Within rVV10, Ge2Sc2Te5 (P-3m1) is found to have a calculated widest gap near the Fermi level of 0.728 eV and a calculated gap between filled and empty levels of 0.728 eV.